Computed values

N2O* → NO* + N* on Ru(0001) precovered with 0.6 cymene nm⁻² (1.59 nm² cell, cymene: p-cymene) was studied in r²SCAN+rVV10//rev-vdW-DF2 (remark: the same calculation in rev-vdW-DF2 missed its lab check on clean surfaces' barriers; the clean surface's value is doubtful; the clean surface's cell may differ in width), where its change in transition-state energy from the clean surface, with both energies relative to the gas equals -0.06 eV.